First-principles data

We ran LAK on Pt3Se4S4 (space group R3) and found that its DOS near E_F (about ±0.4 eV) is 0.485 states/eV per atom.
When the yttrium carbide Y3C2 (space group C2/m) is calculated with r²SCAN, the DOS near E_F (about ±0.4 eV) is 0.360 states/eV per atom.
We ran GGA-PBEsol on the hafnium zirconium titanium nitride Hf2Zr3TiN6 (space group P-62m) and found that its DOS near E_F (about ±0.4 eV) is 0.298 states/eV per atom, its isotropic shear modulus μ (Hill approximation) is 160.3 GPa, its Hill-averaged Young's modulus is 401.3 GPa, its single-crystal elastic constant C11 is 515.7 GPa, its single-crystal elastic constant C12 is 151.8 GPa and its single-crystal elastic constant C13 is 132.8 GPa.
When the zirconium oxide Zr2O (space group Pnnm) is calculated with r²SCAN, the DOS near E_F (about ±0.4 eV) is 0.450 states/eV per atom.
We ran r²SCAN on intermetallic PdAu4Sn (space group P-1) and found that its DOS near E_F (about ±0.4 eV) is 0.319 states/eV per atom and its max. Γ phonon freq. (computed cell) is 142.4 cm^-1.
When the titanium rhodium nickel boride Ti3Rh3Ni2B (space group P-62m) is calculated with HSE, the DOS near E_F (about ±0.4 eV) is 0.243 states/eV per atom.
We ran HSE on intermetallic V7Cr (space group P-4m2) and found that its DOS near E_F (about ±0.4 eV) is 0.665 states/eV per atom, its max. Γ phonon freq. (computed cell) is 344.8 cm^-1 and its ΔE_mix vs. Pm-3n Cr and Pm-3n V is -15.54 meV/atom.
We ran GGA-PBEsol on intermetallic RuSn2 (space group I4/mcm) and found that its DOS near E_F (about ±0.4 eV) is 0.648 states/eV per atom and its max. Γ phonon freq. (computed cell) is 235.3 cm^-1.
When FeCN2 (space group R-3m) is calculated with AM05, the DOS near E_F (about ±0.4 eV) is 0.504 states/eV per atom and the largest on-site spin moment is 3.323 μB.
When Ti3C2Ge MAX phase (-0.8% (0001) biaxial strain) is calculated with optB88-vdW, the DOS near E_F (about ±0.4 eV) is 0.332 states/eV per atom.
We ran r²SCAN on Y6Cd2AlIn3 (space group I4mm) and found that its DOS near E_F (about ±0.4 eV) is 0.580 states/eV per atom.
We ran GGA-PBEsol on Al2TeSe (space group C2) and found that its DOS near E_F (about ±0.4 eV) is 0.399 states/eV per atom, its max. Γ phonon freq. (computed cell) is 297.3 cm^-1 and its formation energy referenced to the Fm-3m phases of AlTe and AlSe is 17.36 meV/atom.
We ran r²SCAN+SOC on TaMo4W (space group Amm2) and found that its DOS near E_F (about ±0.4 eV) is 0.473 states/eV per atom and its formation energy referenced to the Cmmm phases of Ta5W and Mo5W is -91.45 meV/atom.
We ran vdW-DF3-opt2 on intermetallic BaZn2 (space group P6/mmm) and found that its DOS near E_F (about ±0.4 eV) is 0.862 states/eV per atom.
When the copper aluminum gallium sulfide Cu4AlGaS6 (space group Cm) is calculated with r²SCAN+SOC, the DOS near E_F (about ±0.4 eV) is 0.514 states/eV per atom.
We ran MS-B86bl on AlB2-type BaGa2 (space group P6/mmm) and found that its DOS near E_F (about ±0.4 eV) is 0.598 states/eV per atom.